DFT results

## C24H46Cl2P2Pd (P-1)
r2SCAN+rVV10 results
formation energy relative to the convex hull: 54 meV/atom
E_coh per atom: 4.29 eV per atom
density: 1.54 g/cm³